Simulation summary

crystal  symmetry  system  experimental value  method  calculated band gap [eV]
Ge₄O₅  I4/m  -  -  r²SCAN+rVV10  0.0
PbPdRuZn  P4mm  (001)-plane biaxial strain: -0.8%  -  PBE  0.0
wurtzite InN  -  (0001)-plane biaxial strain: -1.2%  unstrained InN (P63mc): band gap 0.7 eV (300 K, direct)  HSE03  0.4
Sr2Zn3O5  Immm  at 4 GPa  -  PBE  0.6
AlIn₅P₆  Cm  uniaxial [001] strain of -1%  -  HSE06@PBE  1.7
CsAuSe  Cmcm  +0.75% biaxial strain in the (001) plane  -  PBE0@PBE  3.2
PbSnO2  -  sheet  -  HSE06@PBE  3.3
Al₂O₆SrTi  P4/mmm  fixed SrAl₂ZrO₆ cell  -  PBEsol  0.4